DFT-PBE predicts that orthorhombic ZnHgSeTe (Pmm2) ((001) plane strained biaxially by +1.5%) has an elastic strain energy of 1.975 meV atom⁻¹ and a mean biaxial stress (tension positive) of 0.705 GPa.
SevenNet-0 (machine-learned potential) gives monoclinic silver diphosphide (P2$_{1}$/c) ([001]–[010] shear strain: +1.5%) an elastic strain energy of 0.201 meV atom⁻¹ and a shear stress component of 0.229 GPa.
DFT-PBE gives B3 silver monochloride (+3% axial strain in the [110] direction) an elastic strain energy of 0.843 meV atom⁻¹ and an applied uniaxial stress (σ > 0 for tension) of 0.344 GPa.
PET-MAD-S 1.6 (machine-learned potential) gives monoclinic TiNb$_{2}$TaC$_{4}$ (P2/m) ((010) plane strained biaxially by +1.6%) an elastic strain energy of 8.504 meV atom⁻¹ and a mean biaxial stress (tension positive) of 7.578 GPa.